Computed values

formula; symmetry; system; functional; remark; mean bond length d_H–O from the defect H to its 2 nearest O atoms (70-atom host supercell, 1×1×1 k-mesh) [Å]; H···O distance from the defect's H to the nearest acceptor it faces (70-site supercell, single k-point) [Å]; shortest O–H bond length at the defect (70-site supercell, single k-point) [Å]; total magnetic moment (spin contribution) [μ_B]
hexagonal lanthanum sesquioxide; P-3m1; hydrogen-oxygen pair (H_i–O_i), charge -1, at a 6-fold site of O, C2h symmetry; r²SCAN; the structure may be metastable in r2SCAN; 1.162; 1.163; 1.161; 0